Calculated properties

| crystal | symmetry | functional | result |
|---|---|---|---|
| Ga5As4Sb | R3m, No. 160 | PET-OMAD-S (machine-learned potential) | elastic stiffness c44 30.81 GPa; ν_VRH 0.250; Vickers hardness (empirical model) 5.254 GPa; polycrystalline longitudinal elastic wave velocity vl 4.411 km/s; transverse sound velocity vt of the polycrystalline aggregate 2.546 km/s; θD from the mean sound velocity 292.5 K |
| LiTlS | P3m1, No. 156 | PET-OMat-S (machine-learned potential) | elastic stiffness c44 1.05 GPa; ν_VRH 0.344; polycrystalline longitudinal elastic wave velocity vl 2.056 km/s; transverse sound velocity vt of the polycrystalline aggregate 1.003 km/s; θD from the mean sound velocity 114.0 K |
| Al3Ga2As5 | R3m, No. 160 | MACE-MPA-0 (machine-learned potential) | elastic stiffness c44 29.57 GPa; ν_VRH 0.304; Vickers hardness (empirical model) 5.206 GPa; polycrystalline longitudinal elastic wave velocity vl 5.399 km/s; transverse sound velocity vt of the polycrystalline aggregate 2.863 km/s; θD from the mean sound velocity 332.6 K |
| PbMgSnS3 | P3m1 | PBEsol | elastic stiffness c44 45.43 GPa; ν_VRH 0.286; polycrystalline longitudinal elastic wave velocity vl 4.434 km/s; transverse sound velocity vt of the polycrystalline aggregate 2.427 km/s; θD from the mean sound velocity 285.9 K |